Within LAK with a full core hole on r2SCAN geometries, an O atom (neighbours Zn at 1.83 Å (which has 4 O), Zn at 1.91 Å (4 O), Zn at 1.92 Å (4 O)) in amorphous mixed oxide of indium, gallium and zinc in the atomic proportions 1:1:2 (defect-free, quenched sample 1, 1 eV broadening, energy scale calibrated to ZnO's measured peak) (remark: not checked against measurements; a learned potential made the glass) is found to have an O K-edge absorption intensity at the top of peak 1 of 4 (as a cross section) of 0.78 Mb, a peak absorption cross section at the oxygen K edge (2nd peak out of 4) of 0.89 Mb, a photoabsorption cross-section σ at the 3rd of 4 O K-edge peaks of 0.72 Mb and an O K-edge absorption cross section at the 4th of 4 peaks of 0.47 Mb.

Within LAK on r2SCAN geometries, an O atom (bonded to 2 In and 1 Ga; 2.68 Å from the defect) at interstitial H (charge -1; as H on metal; nearest metals In at 1.9 Å, In at 2.0 Å, Ga at 2.8 Å, In at 3.0 Å and In at 3.1 Å) in amorphous mixed oxide of indium, gallium and zinc in the atomic proportions 4:1:1 (remark: such values missed their lab check; a learned potential made the glass; usually not the lowest form at this charge) is found to have a ¹⁷O quadrupole coupling C_Q (eQV_zz/h) of 4.64 MHz.

Within HSE06 on r2SCAN geometries, the F-43m InP host with beryllium incorporated at 3.7% of the indium lattice positions (7.3×10²⁰ cm⁻³) (periodic array of neutral dopants, at the undoped r2SCAN+rVV10 lattice, no spin-orbit coupling) (remark: not checked against measurements) is found to have a Fermi level depth below the valence band maximum (undoped host, rigid-band approximation, same hole concentration) of 0.204 eV and a rigid-band DOS at E_F of the host at the same p-type carrier concentration of 5.5e+21 per eV per cm³.

Within RPBE//rev-vdW-DF2, an adlayer of atomic N on N-terminated ε-TaN(10-11) (1.12 nm² cell) (remark: not checked against measurements; lies above a mixture of thinner and denser layers in rev-vdW-DF2) is found to have a ΔE_f per adsorbate at 5.4 nm^-2 vs. N₂(g), mean of -0.36 eV.

the reaction Rh(EtCp)(cod)* → Rh(cyclo[C(CHCH3)CHCHCHCH])(cod)* + H* on Rh(111) precovered with 1.3 (EtCp) per nm² (1.57 nm² cell, cod: 1,5-cyclooctadiene) was studied in RPBE//rev-vdW-DF2 (remark: the reactant is unbound in this method, so this means little), where its E_TS − E_IS, with the adsorbed reactant as initial state equals 1.23 eV.

Lead on the aluminum site in alpha-alumina [R3̄c] (charge +1) was studied in DFT (r2SCAN), where its O Bader charge averaged over 3 atoms located 2.0 Å from the center of the defect equals -1.45 e, its O Bader charge averaged over 3 atoms located 2.2 Å from the center of the defect equals -1.54 e, its Al Bader charge averaged over 4 atoms located 2.9 Å from the center of the defect equals 2.51 e, its O Bader charge averaged over 3 atoms located 3.2 Å from the center of the defect equals -1.67 e and its Al Bader charge averaged over 2 atoms located 3.2 Å from the center of the defect equals 2.51 e.

Within CCSD(T)//ωB97X-D3(BJ), gaseous GaH2(OH) (name: dihydrido(hydroxo)gallium) (remark: not checked against measurements) is found to have a vertical ionization energy of 11.35 eV, an adiabatic ionisation energy of 10.59 eV, an adiabatic electron affinity (EA_a) of 0.12 eV and a vertical detachment energy of the anion of 0.94 eV.

a free-standing (111) film of 5 cation layers cut from polar orthorhombic (Pca21) Hf0.5Zr0.5O2 (polar axis c, Hf and Zr in alternate planes, with 2 × (F⁻ added on the positive face and O replaced by F on the negative face) per 45 Å² cell) was studied in r2SCAN+rVV10 (remark: not checked against measurements; it may have no barrier to the lower form; only metastable), where its average bond length in cation layer 1 from the positive polar surface equals 2.110 angstrom, its average bond length in cation layer 2 from the positive polar surface equals 2.152 angstrom, its average bond length in cation layer 3 from the positive polar surface equals 2.156 angstrom, its average bond length in cation layer 4 from the positive polar surface equals 2.137 angstrom and its average bond length in cation layer 5 from the positive polar surface equals 2.103 angstrom.